(20-21) Si2O3 surface in P-62c by r2SCAN meta-GGA (remark: may be polar) => surface energy σ 1.48 J/m2
(103) Li4Al8Nb3VN16 surface in P21 by r2SCAN meta-GGA => surface energy σ 1.91 J/m2
CsRbSiO3 in C2/m, (010) surface by r2SCAN meta-GGA => surface energy σ 0.25 J/m2
(116) ordered Sn0.25Ge0.5Si0.25 surface in I-42d by r2SCAN meta-GGA => surface energy σ 1.01 J/m2
(10-11) Ca2PtInGaAs3 surface in P3m1 by r2SCAN+rVV10 => surface energy σ 0.98 J/m2
(201) MgPt2Be2 surface in P4/mbm by r2SCAN meta-GGA => surface energy σ 1.72 J/m2
(210) CoNiBe2 surface in P4/mmm, without spin polarization by r2SCAN meta-GGA => surface energy σ 3.17 J/m2
BeWN2 in P63mc, (0001) surface by r2SCAN+rVV10 (remark: may be polar) => surface energy σ 2.67 J/m2
(111) TiNiPd2 surface in Cmcm, without spin polarization by r2SCAN meta-GGA => surface energy σ 2.14 J/m2
(11-1) CdZnIn4Sn2As8 surface in C2 by r2SCAN+rVV10 => surface energy σ 0.78 J/m2
LuGeSe3 in P-31m, (0001) surface by r2SCAN+rVV10 => surface energy σ 0.13 J/m2
(1-20) C2H6B2F2 surface in P-1 by r2SCAN+D4 => surface energy σ 0.08 J/m2
(0001) Bi2S3 surface in P-3m1 by r2SCAN+rVV10 => surface energy σ 0.14 J/m2
(001) Cs2PbCl2F2 surface in I4/mmm by r2SCAN+rVV10 => surface energy σ 0.16 J/m2
YTh2Sn2S3 in I4/mmm, (110) surface by r2SCAN+rVV10 => surface energy σ 1.03 J/m2
Fe3Ge in Pm-3m, (111) surface by r2SCAN meta-GGA => surface energy σ 1.79 J/m2